1. tetragonal MoO₂(100) grown on orthorhombic TiB(210): r2SCAN+rVV10 work of separation (WoS) 3.14 J m-2, shortest interatomic distance across the interface 1.43 angstrom, contact potential difference Φ(MoO₂) − Φ(TiB) 1.94 eV
2. orthorhombic SrBi₂Ta₂O₉(100) grown on tetragonal InGaP₂(001) [zincblende (100)]: r2SCAN+rVV10 work of separation (WoS) 1.27 J m-2, shortest interatomic distance across the interface 1.93 angstrom, interface dipole potential step ΔV 0.63 eV
3. hexagonal NbGe₂(101̄0) grown on orthorhombic PtGe₂(110): r2SCAN+rVV10 work of separation (WoS) 2.03 J m-2, shortest interatomic distance across the interface 2.45 angstrom, contact potential difference Φ(NbGe₂) − Φ(PtGe₂) -0.66 eV
4. Cm InGa3N4(010) [wurtzite (11-20)] on Fm-3m Mg2Si(111): r2SCAN+rVV10 work of separation (WoS) 1.67 J m-2, shortest interatomic distance across the interface 2.02 angstrom, interface dipole potential step ΔV 1.09 eV
5. Ag(111)/K-terminated KMgF₃(001) stack: r2SCAN+rVV10 (remark: this method failed a lab check: a work of adhesion's change between two substrates) interfacial cleavage energy 0.31 J m-2, W_ad (capped at 2γ_metal) 0.31 J m-2, Young–Dupré contact angle 138 °
6. Pnma GeSe(100) on Fdd2 Sr3P4(010): r2SCAN+rVV10 work of separation (WoS) 0.70 J m-2, shortest interatomic distance across the interface 2.49 angstrom, interface dipole potential step ΔV 1.39 eV
7. hexagonal MoN(101̄0) grown on TiSi₂(010) [Cmcm]: r2SCAN+rVV10 work of separation (WoS) 3.43 J m-2, shortest interatomic distance across the interface 2.10 angstrom, contact potential difference Φ(MoN) − Φ(TiSi₂) 1.02 eV
8. C2/m Gd3BiO3(100) on Imma SiB3(110): r2SCAN+rVV10 work of separation (WoS) 2.03 J m-2, shortest interatomic distance across the interface 1.45 angstrom, interface dipole potential step ΔV -1.37 eV
9. tetragonal Ni₂B(101) grown on trigonal HfSe₂(0001): r2SCAN+rVV10 (remark: this method failed a lab check: work of separation) work of separation (WoS) 1.15 J m-2
10. Fm-3m HoAs(100) on I4/mcm CuAl2(110): r2SCAN+rVV10 work of separation (WoS) 1.49 J m-2, shortest interatomic distance across the interface 2.42 angstrom, contact potential difference Φ(HoAs) − Φ(CuAl₂) -0.41 eV
11. orthorhombic ScGe₂(021) grown on tetragonal Bi₂O₂Se(103): r2SCAN+rVV10 (remark: this method failed a lab check: work of separation) work of separation (WoS) 1.29 J m-2
12. Fd-3m ScNi2(110) on Cmc21 Sr2Nb2O7(010): r2SCAN+rVV10 (remark: this method failed a lab check: work of separation) work of separation (WoS) 1.84 J m-2
13. tetragonal ZrO₂(001) grown on tetragonal Cu₂ZnSiTe₄(001): r2SCAN+rVV10 work of separation (WoS) 0.51 J m-2, shortest interatomic distance across the interface 1.98 angstrom, interface dipole potential step ΔV -0.43 eV
14. cubic ScAuSn(100) grown on tetragonal CaHI(001): r2SCAN+rVV10 work of separation (WoS) 0.31 J m-2, shortest interatomic distance across the interface 3.11 angstrom, interface dipole potential step ΔV 0.59 eV
15. RuAl(110)/brookite-structured TiO₂(110) stack: r2SCAN+rVV10 (remark: this method failed its lab check) interfacial cleavage energy 1.22 J m-2, W_ad (capped at 2γ_metal) 1.22 J m-2, Young–Dupré contact angle 123 °
16. rhombohedral PdCoO₂(011̄2) grown on rhombohedral ScCl₃(0001): r2SCAN+rVV10 (remark: this method failed a lab check: work of separation) work of separation (WoS) 0.36 J m-2
17. V(110)/polar orthorhombic hafnia-structured ZrO₂(210) stack: r2SCAN+rVV10 (remark: this method failed a lab check: a work of adhesion's change between two substrates) interfacial cleavage energy 2.17 J m-2, W_ad (capped at 2γ_metal) 2.17 J m-2, Young–Dupré contact angle 105 °
18. orthorhombic PtSi(101) grown on cubic MgPd(110): r2SCAN+rVV10 work of separation (WoS) 2.58 J m-2, shortest interatomic distance across the interface 2.40 angstrom, contact potential difference Φ(PtSi) − Φ(MgPd) 0.87 eV
19. trigonal SiTe₂(0001) grown on cubic Cu₁₅Si₄(100): r2SCAN+rVV10 work of separation (WoS) 1.25 J m-2, shortest interatomic distance across the interface 2.50 angstrom, contact potential difference Φ(SiTe₂) − Φ(Cu₁₅Si₄) 0.25 eV
20. Ni(001)/Si-terminated La₂SiO₅(010) stack: r2SCAN+rVV10 (remark: this method failed a lab check: a work of adhesion's change between two substrates) interfacial cleavage energy 1.21 J m-2, W_ad (capped at 2γ_metal) 1.21 J m-2, Young–Dupré contact angle 126 °
21. cubic BeS(110) grown on orthorhombic CdP₂(010): r2SCAN+rVV10 work of separation (WoS) 0.46 J m-2, shortest interatomic distance across the interface 2.23 angstrom, interface dipole potential step ΔV 0.49 eV
22. Fd-3m SrPd2(110) on P213 CoSi(110): r2SCAN+rVV10 work of separation (WoS) 2.92 J m-2, shortest interatomic distance across the interface 2.25 angstrom, contact potential difference Φ(SrPd₂) − Φ(CoSi) -1.22 eV
23. TiAl(101)/VSi-terminated V₃Si(001) stack: r2SCAN+rVV10 interfacial cleavage energy 4.12 J m-2, W_ad (capped at 2γ_metal) 4.09 J m-2, Young–Dupré contact angle 0 °, equilibrium interfacial distance d_0 2.17 angstrom
24. Sr(001)/NbC(001) stack: r2SCAN+rVV10 interfacial cleavage energy 1.30 J m-2, W_ad (capped at 2γ_metal) 0.84 J m-2, Young–Dupré contact angle 0 °, equilibrium interfacial distance d_0 2.70 angstrom